Computed values

With DFT (r2SCAN), we obtain for V3WC4 (space group #42) (remark: doubtful: the cells may be in different spin or electronic states, so their differences needn't come from the stated change) a ΔE_mix vs. P-6m2 VC and P-6m2 WC of 39.97 meV per atom.

Calculations on VWC2 (space group Imm2) with DFT (r2SCAN) (remark: doubtful: the cells may be in different spin or electronic states, so their differences needn't come from the stated change) yield a ΔE_mix vs. P-6m2 VC and P-6m2 WC of 32.69 meV per atom.